amorphous Al37La37Hf26 oxynitride with 16% N; r2SCAN with HSE06's shift (remark: a learned potential made the glass); calculated Tauc gap: 4.13 eV; index of refraction (n) for 633 nm light: 2.044
amorphous Si64N36 at 2.550 g/cm³; r2SCAN+rVV10 (remark: a learned potential made the glass); Young's modulus: 161 GPa; mean number of nearest neighbours: 3.65; mean bond length ⟨d⟩: 2.009 angstrom; formation energy: -0.518 eV atom⁻¹; calculated pressure: -2.7 GPa